Compound  System  Functional  Remark  Core-level Ru 3d5/2 binding-energy shift (relative to Ru bonded to 10 C in gaseous Ru(EtCp)2, after adding the adsorbate-free surface's work function) [eV]  Initial-state part of the Ru 3d5/2 shift (relative to Ru bonded to 10 C in gaseous Ru(EtCp)2, after adding the adsorbate-free surface's work function) [eV]  Final-state (screening) part of the Ru 3d5/2 shift (relative to Ru bonded to 10 C in gaseous Ru(EtCp)2, after adding the adsorbate-free surface's work function) [eV]
clean (110) surface of RuAl  Ru atom (in C14H17Ru; bonded to 8 C, and to 2 Al and Ru of the surface) of reacted Ru(EtCp)2 (split into C14H17Ru (on Al and Ru) and H (on Ru)), coverage 1.00 per nm²  r2SCAN ΔSCF on r2SCAN+rVV10 geometries  not checked against measurements; other products may be lower; less sure for a transition metal in a compound  -0.72  1.96  -2.68